First-principles data

RuScAu2O6 (P-1) was studied in DFT (r2SCAN), where its net moment equals 0.0 μB/atom.
IrLi4O4 (P2/c) was studied in DFT (r2SCAN) (remark: the magnetic order is undecided), where its net moment equals 0.1 μB/atom.
IrAsS3 (P2_1/c) was studied in r2SCAN+rVV10, where its net moment equals 0.0 μB/atom.
TaSr2P2 (Pnma) was studied in r2SCAN+rVV10, where its net moment equals 0.0 μB/atom.
Within r2SCAN+rVV10, ZrNiSe5 (Pnma) is found to have a net moment of 0.0 μB/atom.
NbFeCo (Imma) was studied in DFT (r2SCAN), where its net moment equals 1.5 μB/atom.
Sr5GeAs2 (I-4) was studied in DFT (r2SCAN), where its net moment equals 0.0 μB/atom.
Within DFT (r2SCAN), Zn9Au6Pd2Co (P-31m) is found to have a net moment of 0.1 μB/atom.
Within DFT (r2SCAN), Sc2Rh (I4/mmm) is found to have a net moment of 0.4 μB/atom.
Within DFT (r2SCAN), Hf3Mn2GaN (Imma) (remark: the magnetic order is undecided) is found to have a net moment of 0.0 μB/atom.
Within DFT (r2SCAN), Cr2SiO4 (chromium(II) orthosilicate) (Fddd) is found to have a net moment of 0.0 μB/atom.
Within r2SCAN+U, Y3MnO6 (Cmc21) is found to have a net moment of 0.0 μB/atom.
Within DFT (r2SCAN), CuPdMo2 (I4/mmm) is found to have a net moment of 0.0 μB/atom.
AlTiSc2 (P3m1) was studied in DFT (r2SCAN) (remark: the magnetic order is undecided), where its net moment equals 0.2 μB/atom.
Within DFT (r2SCAN), AlMnLu (Imma) is found to have a net moment of 0.0 μB/atom.
Within DFT (r2SCAN), NiVSb (Pnma) is found to have a net moment of 0.0 μB/atom.
Within DFT (r2SCAN), PbCaSb2O8 (P-1) is found to have a net moment of 0.0 μB/atom.
Within DFT (r2SCAN), RuMg3O5 (C2/c) (remark: the magnetic order is undecided) is found to have a net moment of 0.2 μB/atom.
CaAs2 (C2/m) was studied in DFT (r2SCAN), where its net moment equals 0.0 μB/atom.
Bi2SO5 (Cc) was studied in r2SCAN+rVV10, where its net moment equals 0.0 μB/atom.
Within DFT (r2SCAN), W3TiSi2 (Fmm2) is found to have a net moment of 0.0 μB/atom.
KCsP2 (P2_12_12_1) was studied in r2SCAN+rVV10, where its net moment equals 0.0 μB/atom.
La2S5 (Immm) was studied in r2SCAN+rVV10, where its net moment equals 0.0 μB/atom.
NbGa2O5 (P-1) was studied in DFT (r2SCAN), where its net moment equals 0.0 μB/atom.